Computed values

Within DFT (r2SCAN), a Zn atom (bonded to 4 O; 3.11 Å from the defect) at interstitial H (charge -1; as H on metal; nearest metals Ga at 1.6 Å, Zn at 2.2 Å, Ga at 2.5 Å, Zn at 2.9 Å and Zn at 3.0 Å) in non-crystalline Ga-Zn oxide of metal composition Ga:Zn = 1:1 (remark: such values missed their lab check; a learned potential made the glass; usually not the lowest form at this charge) is found to have a quadrupole coupling C_Q of ⁶⁷Zn of 18.4 MHz and a field-gradient asymmetry η of 0.55.
Within LAK on r2SCAN geometries, a Zn atom (bonded to 4 O at 1.92 to 2.07 Å) (the lower in coupling of 2 such) in non-crystalline In-Zn oxide of metal composition In:Zn = 1:5 (defect-free, melt-quenched sample 6) (remark: such values missed their lab check; a learned potential made the glass) is found to have a quadrupole coupling C_Q of ⁶⁷Zn of 16.7 MHz.
A Zn atom (bonded to 4 O; 2.67 Å from the defect) at interstitial H (charge +1; as a hydroxyl; nearest metals Zn at 2.5 Å, Zn at 2.6 Å, Zn at 2.6 Å, Zn at 2.7 Å and Zn at 2.9 Å) in amorphous In-Zn oxide (In:Zn = 1:2) was studied in HSE06 on r2SCAN geometries (remark: such values missed their lab check; a learned potential made the glass), where its quadrupole coupling C_Q of ⁶⁷Zn equals 19.8 MHz.
A Zn atom (bonded to 4 O at 1.92 to 2.05 Å) (the higher in coupling of 2 such) in non-crystalline Ga-Zn oxide of metal composition Ga:Zn = 1:2 (defect-free, melt-quenched sample 5) was studied in r2SCAN with semicore states (remark: such values missed their lab check; a learned potential made the glass), where its quadrupole coupling C_Q of ⁶⁷Zn equals 19.2 MHz.